trigonal Se6 Sn2 Ti1 [P$\bar{3}$m1], Sb$_{Sn}$, 1 out of 8 by PET-OMat-S (machine-learned potential) (remark: doubtful: it includes the strain energy of another functional's geometry) → energy of substitution 0.65 eV
In2Ga4PSb5 [Pm], Cd substituting for In (next to 4 Sb), 1 in 4 by PBE → energy of substitution 0.35 eV
orthorhombic Al5 As6 Ga1 [Pmm2], C$_{As}$ (site 1 of 4), 1 out of 12 by rSCAN (remark: doubtful: it includes the strain energy of another functional's geometry) → energy of substitution 2.56 eV
trigonal ordered In$_{0.5}$Ga$_{0.5}$S$_{0.25}$Se$_{0.75}$ [P3m1], Hg$_{Ga}$ (next to 1 Ga and 3 Se), 1 out of 8 by PBE+D3(BJ) → energy of substitution 1.38 eV
orthorhombic In5 Th3 [Cmcm], Cd$_{In}$ (site 2 of 3), 1 out of 20 by MACE-MPA-0 (machine-learned potential) → energy of substitution 0.39 eV
rhombohedral C5 Hf4 W1 [R$\bar{3}$m], Ta$_{Hf}$ (site 1 of 2), 1 out of 12 by PBEsol → energy of substitution 0.65 eV
trigonal ordered Mo$_{0.5}$W$_{0.5}$S$_{1.5}$Se$_{0.5}$ [P3m1], As$_{Se}$ (next to 3 Mo), 1 out of 6 by PET-OMat-S+D3(BJ) (machine-learned potential) → energy of substitution 1.10 eV
alpha-quartz silica [P3$_{2}$21], Ga$_{Si}$, 1 out of 9 by MACE-MPA-0 (machine-learned potential) → energy of substitution 4.85 eV
tetragonal C1 Si7 [P$\bar{4}$m2], P$_{C}$, 1 out of 4 by LAK (remark: doubtful: it includes the strain energy of another functional's geometry) → energy of substitution -1.92 eV
6H-SiC [P63mc], P substituting for Si (site 1 of 3), 1 in 24 by PET-OMat-S (machine-learned potential) → energy of substitution 0.80 eV
rhombohedral C3 Ta4 [R3m], Cl$_{C}$ (site 1 of 3), 1 out of 12 by MACE-MPA-0 (machine-learned potential) → energy of substitution 3.86 eV
tetragonal Al2 As1 O8 P1 [I$\bar{4}$], Hg$_{Al}$, 1 out of 4 by PBE+D3 (remark: doubtful: it includes the strain energy of another functional's geometry) → energy of substitution 8.58 eV
trigonal ordered Sn$_{0.125}$Ge$_{0.625}$Si$_{0.25}$ [P3m1], B$_{Si}$ (site 2 of 2), 1 out of 8 by PET-OMAD-S (machine-learned potential) → energy of substitution 0.92 eV
FeCu4Al5 [P4/mmm], Ru substituting for Fe, 1 in 4 by PBE (remark: doubtful: it includes the strain energy of another functional's geometry) → energy of substitution -0.65 eV
Ag5Pb2O6 [P-31m], Na substituting for Ag (3-fold site), 1 in 10 by PBEsol → energy of substitution -2.31 eV
tetragonal ordered Ta$_{0.5}$Nb$_{0.5}$Al$_{3}$ [P4/mmm], Ti$_{Nb}$, 1 out of 4 by PET-OMat-S (machine-learned potential) → energy of substitution 0.09 eV
L12 TiPd$_{3}$, Zr$_{Ti}$, 1 out of 8 by PBEsol → energy of substitution -0.60 eV
IrS2 [Pa-3], Ru substituting for Ir, 1 in 8 by PBEsol → energy of substitution -0.76 eV
rhombohedral As1 S3 Tl3 [R3m], Si$_{As}$, 1 out of 4 by PBEsol → energy of substitution -0.25 eV
B1 hafnium carbide, P$_{C}$, 1 out of 16 by MACE-MPA-0 (machine-learned potential) → energy of substitution 0.70 eV
rhombohedral ordered In$_{0.5}$Ga$_{0.5}$As$_{0.5}$Sb$_{0.5}$ [R3m], Pb$_{In}$, 1 out of 7 by optB88-vdW (remark: doubtful: it includes the strain energy of another functional's geometry) → energy of substitution 0.72 eV
hexagonal ordered Ta$_{0.2}$Nb$_{0.8}$N [P$\bar{6}$m2], S$_{N}$ (site 1 of 3), 1 out of 20 by r2SCAN (remark: doubtful: it includes the strain energy of another functional's geometry) → energy of substitution 2.22 eV
monoclinic ordered In$_{0.2}$Ga$_{0.8}$As [Cm], C$_{As}$ (site 2 of 5), 1 out of 15 by vdW-DF-cx (remark: doubtful: it includes the strain energy of another functional's geometry) → energy of substitution 2.31 eV
tetragonal Cu1 O6 Pb2 Te1 [I4/m], P$_{O}$ (1-fold site), 1 out of 30 by SevenNet-l3i5 (machine-learned potential) → energy of substitution 2.69 eV